beta-MoB [Cmcm], partner: GaN(10-10), face: (0 2 1); r²SCAN+rVV10 with HSE06's edges; r2SCAN+rVV10 n-type SBH with GaN(101̄0) using band edges from HSE06 1.04 eV; r2SCAN+rVV10 p-type SBH with GaN(101̄0) using band edges from HSE06 2.21 eV
hexagonal GaS (0001)/rhombohedral KErS₂ (0001) junction; r²SCAN+rVV10; separation work 0.211 J/m^2; d_min (film–substrate) 3.16 angstrom; dipole potential step across the interface 1.96 eV
In₀.₃₁₂₅Ga₀.₆₈₇₅As₀.₃₁₂₅Sb₀.₆₈₇₅/In₀.₅Al₀.₅As₀.₆₂₅Sb₀.₃₇₅ (substrate: GaSb(001)); HSE06 with spin–orbit coupling; valence band offset (first layer relative to the second layer) 0.395 eV; calculated band gap of the second layer 0.954 eV
cubic PbTe (110)/cubic InSb (110) heterojunction, fit 2; r²SCAN+rVV10 with HSE06 band edges; valence band offset (film relative to the substrate) -0.396 eV
Sc3P [Cmcm], (130) surface; PBEsol; surface formation energy 1.37 J/m^2
Fm-3m LiCl(100) on P212121 GeF2(100); r²SCAN+rVV10 with HSE06 band edges; valence band offset (film relative to the substrate) -0.497 eV; conduction band offset (film relative to the substrate) 2.25 eV
bixbyite Dy₂O₃ (110)/orthorhombic Rb₂S₃ (100) heterojunction; r²SCAN+rVV10 with HSE06 band edges (remark: 4f levels left out); valence band offset (film relative to the substrate) -1.49 eV; conduction band offset (film relative to the substrate) 1.60 eV
Pm-3m HfRu(110) on P42/mnm SnO2(100); r²SCAN+rVV10; d_min (film–substrate) 2.06 angstrom; dipole potential step across the interface -1.46 eV
ZnTe/MgSe on Zn0.03Cd0.97S(110); HSE06 with spin–orbit coupling; conduction band offset (second layer relative to the first layer) -0.309 eV; valence band offset (first layer relative to the second layer) 2.03 eV; calculated band gap of the first layer 1.82 eV; calculated band gap of the second layer 3.54 eV
monolayer SnSe on TiC(100); r²SCAN+rVV10; unrelaxed separation energy per unit area 0.867 J/m^2; interlayer distance 2.79 angstrom; work function Φ of the contact 4.61 eV; vacuum level shift on adding the 2D layer -0.402 eV
P-6m2 WC(10-10) on Cmcm BaPd(010); r²SCAN+rVV10; separation work 1.68 J/m^2; d_min (film–substrate) 2.68 angstrom; work function of the film minus that of the substrate 3.40 eV
cubic NaF (100)/hexagonal ZnO (101̄0) heterojunction; r²SCAN+rVV10 with HSE06 band edges; valence band offset (film relative to the substrate) -3.07 eV; conduction band offset (film relative to the substrate) 3.24 eV
α-GaGeTe (0001)/rhombohedral ScCl₃ (0001) junction; r²SCAN+rVV10; separation work 0.167 J/m^2; d_min (film–substrate) 3.72 angstrom; dipole potential step across the interface 0.0256 eV
Fm-3m HfN(100) on Fm-3m MgO(100), fit 2; r²SCAN+rVV10; d_min (film–substrate) 2.33 angstrom; dipole potential step across the interface 1.24 eV
orthorhombic Pd₂B (101)/tetragonal BaCu₂O₂ (100) contact; r²SCAN+rVV10 with HSE06 band edges (remark: this method failed a lab check: a barrier's change between two metals on one substrate); Schottky barrier to the conduction band 1.63 eV; Schottky barrier to the valence band 0.955 eV
PbTiO₃/SrSnO₃ (substrate: SrSnO₃(001)); a dielectric-dependent hybrid with spin–orbit coupling (remark: this method failed a lab check: barrier for electrons); conduction band offset (second layer relative to the first layer) 0.177 eV
V₅B₆ [Amm2, #38]; r2SCAN; ρ 5.60 g/cm^3; energy above the convex hull of competing phases 3 meV atom⁻¹; cohesive energy 6.39 eV atom⁻¹; Fermi-level density of states 0.33 per eV per atom
hexagonal ZnO (0001)A/α-Li₂O (111) heterojunction; r²SCAN+rVV10 with HSE06 band edges; valence band offset (film relative to the substrate) 0.766 eV; conduction band offset (film relative to the substrate) -3.38 eV
cubic PdCu₃ (100)/B3 BeTe (100) contact; r²SCAN+rVV10 with HSE06 band edges (remark: this method failed a lab check: a barrier's change between two metals on one substrate); Schottky barrier to the conduction band 1.68 eV; Schottky barrier to the valence band 0.699 eV
amorphous Al₂Zn₂O₅–GaN interface; r²SCAN with hybrid band edges (remark: a learned potential made the glass; this method failed a lab check: barrier for electrons); conduction band offset (barrier for electrons) 0.974 eV
TaWGaC [P6₃mc, #186]; r2SCAN; magnetic moment per atom 0.00 μB per atom
fcc Cu (100)/tetragonal SrWO₄ (001) junction; r²SCAN+rVV10; d_min (film–substrate) 2.14 angstrom; dipole potential step across the interface 1.07 eV
Im-3m W(110) on P42/nmc HfO2(100), fit 2; r²SCAN+rVV10 with HSE06 band edges (remark: this method failed a lab check: a barrier's change between two metals on one substrate); Schottky barrier to the conduction band 2.08 eV; Schottky barrier to the valence band 4.23 eV
B1 MgO (100)/stannite-type Cu₂CdGeTe₄ (001) heterojunction; r²SCAN+rVV10 with HSE06 band edges; valence band offset (film relative to the substrate) -2.17 eV; conduction band offset (film relative to the substrate) 4.00 eV
NiTi₂Te₄ [C2/m, #12]; r2SCAN; bulk modulus B 47 GPa
bilayer with GaGeTe on top of GaSe; HSE06 with r²SCAN's spin-orbit shift; calculated band gap of the bottom layer 2.98 eV; calculated band gap of the top layer 1.58 eV
Ca on Ge(111); r2SCAN; specific interface energy γi -2.27 J/m^2
tetragonal CrO₂ (100)/cubic LaMg (100) junction; r²SCAN+rVV10; separation work 5.23 J/m^2; d_min (film–substrate) 2.08 angstrom; work function of the film minus that of the substrate 3.94 eV
cubic LiBr (100)/tetragonal CuInS₂ (110) junction, fit 2; r²SCAN+rVV10; separation work 0.397 J/m^2; d_min (film–substrate) 2.48 angstrom; dipole potential step across the interface -0.458 eV
In₀.₅Ga₀.₅As₀.₀₆₂₅Sb₀.₉₃₇₅/In₀.₁₂₅Al₀.₈₇₅As₀.₄₃₇₅Sb₀.₅₆₂₅ (substrate: In₀.₁₂₅Al₀.₈₇₅Sb(001)); HSE06 with spin–orbit coupling; conduction band offset (second layer relative to the first layer) 0.465 eV; valence band offset (first layer relative to the second layer) 0.474 eV; calculated band gap of the first layer 0.239 eV; calculated band gap of the second layer 1.18 eV
NiTi2Te6 [P-3m1]; r2SCAN; bulk modulus B 30 GPa
TiO₂ (101) (I4₁/amd)/SiO₂ (110) (I4̄2d) heterojunction; r²SCAN+rVV10 with HSE06 band edges; valence band offset (film relative to the substrate) 0.885 eV; conduction band offset (film relative to the substrate) -3.35 eV